β-gallium sesquioxide (C2/m, no. 12), Sr_Ga, lowest-energy configuration for each charge state | r2SCAN meta-GGA (remark: not checked against measurements) | lowest principal value of the elastic dipole tensor for q = -1, EF = E_VBM (positive = expansive) 17.4 eV | middle principal elastic dipole moment at charge -1, Fermi level at VBM (sign convention: positive expands the crystal) 19.8 eV | P1 in the -1 charge state for EF = Ev (elastic dipole principal values ordered P1 ≥ P2 ≥ P3, positive for dilatation of the crystal) 24.4 eV
θ-tantalum(III) nitride (P-6m2, no. 187), C_N | RPBE (remark: not checked against measurements) | lowest principal elastic dipole moment (positive sign: defect expands the lattice) 2.0 eV | median of the three elastic dipole tensor eigenvalues (positive when the crystal tends to expand) 3.5 eV | elastic dipole tensor, max. principal value (> 0 for expansion) 3.5 eV
rocksalt magnesium monoxide, H_i–H_i, lowest-energy configuration for each charge state | DD-r2SCAN (remark: the pair may not be bound; not checked against measurements) | lowest principal value of the elastic dipole tensor for q = -2, EF = E_VBM (positive = expansive) 21.7 eV | middle principal elastic dipole moment at charge -2, Fermi level at VBM (sign convention: positive expands the crystal) 27.8 eV | P1 in the -2 charge state for EF = Ev (elastic dipole principal values ordered P1 ≥ P2 ≥ P3, positive for dilatation of the crystal) 28.4 eV
3C-carborundum, Si_C, lowest-energy configuration for each charge state | HSE06 hybrid DFT (remark: not checked against measurements) | lowest principal value of the elastic dipole tensor for q = +1, EF = E_VBM (positive = expansive) 15.2 eV | middle principal elastic dipole moment at charge +1, Fermi level at VBM (sign convention: positive expands the crystal) 23.9 eV | P1 in the +1 charge state for EF = Ev (elastic dipole principal values ordered P1 ≥ P2 ≥ P3, positive for dilatation of the crystal) 23.9 eV
α-aluminum(III) oxide, Cl_O–O_i, lowest-energy configuration for each charge state | DD-r2SCAN (remark: not checked against measurements) | lowest principal value of the elastic dipole tensor for q = +1, EF = E_VBM (positive = expansive) 23.4 eV | middle principal elastic dipole moment at charge +1, Fermi level at VBM (sign convention: positive expands the crystal) 39.6 eV | P1 in the +1 charge state for EF = Ev (elastic dipole principal values ordered P1 ≥ P2 ≥ P3, positive for dilatation of the crystal) 45.3 eV
InGaZnO4 (P2/m), N on O's site next to a vacancy of O, with its cations ordered, in its lowest form at each charge | r2SCAN meta-GGA (remark: not checked against measurements) | lowest principal value of the elastic dipole tensor for q = -1, EF = E_VBM (positive = expansive) -7.8 eV | middle principal elastic dipole moment at charge -1, Fermi level at VBM (sign convention: positive expands the crystal) -4.5 eV | P1 in the -1 charge state for EF = Ev (elastic dipole principal values ordered P1 ≥ P2 ≥ P3, positive for dilatation of the crystal) -3.1 eV
hafnium zirconate (HfZrO4) (Pc, no. 7), C_O–N_O, ordered alloy, lowest-energy configuration for each charge state | r2SCAN meta-GGA (remark: not checked against measurements) | lowest principal value of the elastic dipole tensor for q = +3, EF = E_VBM (positive = expansive) 1.5 eV | middle principal elastic dipole moment at charge +3, Fermi level at VBM (sign convention: positive expands the crystal) 13.2 eV | P1 in the +3 charge state for EF = Ev (elastic dipole principal values ordered P1 ≥ P2 ≥ P3, positive for dilatation of the crystal) 15.5 eV
β-Si3N4 (P63/m), Al on Si's site next to interstitial O, in its lowest form at each charge | DD-r2SCAN (remark: the supercell may bias an open shell's anisotropy; not checked against measurements) | lowest principal value of the elastic dipole tensor for q = +1, EF = E_VBM (positive = expansive) 9.3 eV | middle principal elastic dipole moment at charge +1, Fermi level at VBM (sign convention: positive expands the crystal) 13.4 eV | P1 in the +1 charge state for EF = Ev (elastic dipole principal values ordered P1 ≥ P2 ≥ P3, positive for dilatation of the crystal) 14.5 eV
diamond cubic elemental silicon (Fd-3m, no. 227), Ni_Si, lowest-energy configuration for each charge state | r2SCAN meta-GGA (remark: the spin is unsure) | lowest principal value of the force dipole tensor at defect charge q = 0 (positive when it dilates the crystal) -9.8 eV | middle principal value of the elastic dipole tensor Pij at q = 0 (positive = expands the crystal) -9.4 eV | highest principal component of the elastic dipole tensor, P_max (charge state 0, positive for expansion of the host) 4.5 eV
2H-aluminium nitride, Li_Al, lowest-energy configuration for each charge state | r2SCAN meta-GGA (remark: not checked against measurements) | lowest principal value of the force dipole tensor at defect charge q = 0 (positive when it dilates the crystal) 2.6 eV | middle principal value of the elastic dipole tensor Pij at q = 0 (positive = expands the crystal) 4.5 eV | highest principal component of the elastic dipole tensor, P_max (charge state 0, positive for expansion of the host) 8.4 eV
α-elemental tantalum, Au_Ta–V_Ta, minimum-energy geometry along the jump path | RPBE (remark: the same calculation in PBEsol missed its lab check) | lowest principal elastic dipole moment (positive sign: defect expands the lattice) -11.5 eV | median of the three elastic dipole tensor eigenvalues (positive when the crystal tends to expand) -11.5 eV | elastic dipole tensor, max. principal value (> 0 for expansion) -10.6 eV
alpha-quartz silicon(IV) oxide, V_O–H_i, lowest-energy configuration for each charge state | HSE06 hybrid DFT (remark: not checked against measurements) | lowest principal value of the elastic dipole tensor for q = -1, EF = E_VBM (positive = expansive) -3.5 eV | middle principal elastic dipole moment at charge -1, Fermi level at VBM (sign convention: positive expands the crystal) -2.6 eV | P1 in the -1 charge state for EF = Ev (elastic dipole principal values ordered P1 ≥ P2 ≥ P3, positive for dilatation of the crystal) 3.1 eV
anatase titanium(IV) oxide, Ge_Ti, lowest-energy configuration for each charge state | DD-r2SCAN (remark: not checked against measurements) | lowest principal value of the force dipole tensor at defect charge q = 0 (positive when it dilates the crystal) -4.3 eV | middle principal value of the elastic dipole tensor Pij at q = 0 (positive = expands the crystal) -4.3 eV | highest principal component of the elastic dipole tensor, P_max (charge state 0, positive for expansion of the host) -2.9 eV
sinoite (disilicon dinitride oxide), O_N–V_Si, lowest-energy configuration for each charge state | r2SCAN meta-GGA (remark: not checked against measurements) | lowest principal value of the elastic dipole tensor for q = +1, EF = E_VBM (positive = expansive) -17.4 eV | middle principal elastic dipole moment at charge +1, Fermi level at VBM (sign convention: positive expands the crystal) -13.6 eV | P1 in the +1 charge state for EF = Ev (elastic dipole principal values ordered P1 ≥ P2 ≥ P3, positive for dilatation of the crystal) 2.5 eV
bixbyite diindium trioxide, Pb_In, lowest-energy configuration for each charge state | HSE06 hybrid DFT (remark: not checked against measurements) | lowest principal value of the elastic dipole tensor for q = +1, EF = E_VBM (positive = expansive) 2.5 eV | middle principal elastic dipole moment at charge +1, Fermi level at VBM (sign convention: positive expands the crystal) 2.8 eV | P1 in the +1 charge state for EF = Ev (elastic dipole principal values ordered P1 ≥ P2 ≥ P3, positive for dilatation of the crystal) 3.4 eV
wurtzite gallium mononitride (P63mc, no. 186), H_i–N_i, lowest-energy configuration for each charge state | HSE06 hybrid DFT (remark: the pair may not be bound; not checked against measurements) | lowest principal value of the elastic dipole tensor for q = +2, EF = E_VBM (positive = expansive) 14.2 eV | middle principal elastic dipole moment at charge +2, Fermi level at VBM (sign convention: positive expands the crystal) 17.9 eV | P1 in the +2 charge state for EF = Ev (elastic dipole principal values ordered P1 ≥ P2 ≥ P3, positive for dilatation of the crystal) 28.1 eV
HfO2 (Pca21), C on O's site next to a vacancy of O, in the lowest form on its migration path | DFT (PBEsol) (remark: a rival form or path lies close; not checked against measurements) | lowest principal value of the force dipole tensor at defect charge q = 0 (positive when it dilates the crystal) -5.3 eV | middle principal value of the elastic dipole tensor Pij at q = 0 (positive = expands the crystal) 8.6 eV | highest principal component of the elastic dipole tensor, P_max (charge state 0, positive for expansion of the host) 13.7 eV
hexagonal lanthanum sesquioxide, Bi_La, lowest-energy configuration for each charge state | DD-r2SCAN (remark: not checked against measurements) | lowest principal value of the elastic dipole tensor for q = +2, EF = E_VBM (positive = expansive) -3.2 eV | middle principal elastic dipole moment at charge +2, Fermi level at VBM (sign convention: positive expands the crystal) -3.2 eV | P1 in the +2 charge state for EF = Ev (elastic dipole principal values ordered P1 ≥ P2 ≥ P3, positive for dilatation of the crystal) 6.2 eV
rutile germanium(IV) oxide, As_Ge, lowest-energy configuration for each charge state | DD-r2SCAN (remark: not checked against measurements) | lowest principal value of the elastic dipole tensor for q = -1, EF = E_VBM (positive = expansive) 11.9 eV | middle principal elastic dipole moment at charge -1, Fermi level at VBM (sign convention: positive expands the crystal) 22.3 eV | P1 in the -1 charge state for EF = Ev (elastic dipole principal values ordered P1 ≥ P2 ≥ P3, positive for dilatation of the crystal) 24.2 eV
rhombohedral lanthanum aluminium oxide, V_Al–V_O, lowest-energy configuration for each charge state | DD-r2SCAN (remark: rough, as the host's stress is far from linear; not checked against measurements) | lowest principal value of the elastic dipole tensor for q = -1, EF = E_VBM (positive = expansive) 1.2 eV | middle principal elastic dipole moment at charge -1, Fermi level at VBM (sign convention: positive expands the crystal) 4.9 eV | P1 in the -1 charge state for EF = Ev (elastic dipole principal values ordered P1 ≥ P2 ≥ P3, positive for dilatation of the crystal) 8.4 eV
zincblende gallium monoarsenide (F-43m, no. 216), P_Ga, lowest-energy configuration for each charge state | r2SCAN meta-GGA (remark: the same atoms are lower as another defect) | lowest principal value of the force dipole tensor at defect charge q = 0 (positive when it dilates the crystal) -2.6 eV | middle principal value of the elastic dipole tensor Pij at q = 0 (positive = expands the crystal) -2.6 eV | highest principal component of the elastic dipole tensor, P_max (charge state 0, positive for expansion of the host) 5.5 eV
cubic yttrium sesquioxide, O_i–O_i, lowest-energy configuration for each charge state | DD-r2SCAN (remark: not checked against measurements) | lowest principal value of the force dipole tensor at defect charge q = 0 (positive when it dilates the crystal) 4.9 eV | middle principal value of the elastic dipole tensor Pij at q = 0 (positive = expands the crystal) 16.5 eV | highest principal component of the elastic dipole tensor, P_max (charge state 0, positive for expansion of the host) 20.3 eV
cubic diamond (carbon), B_C–Si_C, lowest-energy configuration for each charge state | DD-r2SCAN | lowest principal value of the elastic dipole tensor for q = +1, EF = E_VBM (positive = expansive) 17.4 eV | middle principal elastic dipole moment at charge +1, Fermi level at VBM (sign convention: positive expands the crystal) 35.4 eV | P1 in the +1 charge state for EF = Ev (elastic dipole principal values ordered P1 ≥ P2 ≥ P3, positive for dilatation of the crystal) 35.4 eV
C54-titanium disilicide, Zr_Ti | r2SCAN meta-GGA (remark: not checked against measurements) | lowest principal elastic dipole moment (positive sign: defect expands the lattice) 6.5 eV | median of the three elastic dipole tensor eigenvalues (positive when the crystal tends to expand) 8.3 eV | elastic dipole tensor, max. principal value (> 0 for expansion) 8.8 eV
zirconium(IV) silicate (ZrSiO4) (I41/amd, no. 141), V_Si, lowest-energy configuration for each charge state | DD-r2SCAN (remark: a doubtful state; the supercell may bias an open shell's anisotropy; not checked against measurements) | lowest principal value of the elastic dipole tensor for q = -1, EF = E_VBM (positive = expansive) -3.2 eV | middle principal elastic dipole moment at charge -1, Fermi level at VBM (sign convention: positive expands the crystal) 7.1 eV | P1 in the -1 charge state for EF = Ev (elastic dipole principal values ordered P1 ≥ P2 ≥ P3, positive for dilatation of the crystal) 13.1 eV
hcp Ru (P63/mmc), Rh on Ru's site | RPBE (remark: the same calculation in PBEsol missed its lab check) | lowest principal elastic dipole moment (positive sign: defect expands the lattice) 0.4 eV | median of the three elastic dipole tensor eigenvalues (positive when the crystal tends to expand) 0.4 eV | elastic dipole tensor, max. principal value (> 0 for expansion) 0.7 eV
wurtzite zinc monoxide, Al_Zn–V_Zn, lowest-energy configuration for each charge state | HSE06 hybrid DFT (remark: not checked against measurements) | lowest principal value of the force dipole tensor at defect charge q = 0 (positive when it dilates the crystal) -1.6 eV | middle principal value of the elastic dipole tensor Pij at q = 0 (positive = expands the crystal) -1.4 eV | highest principal component of the elastic dipole tensor, P_max (charge state 0, positive for expansion of the host) 0.6 eV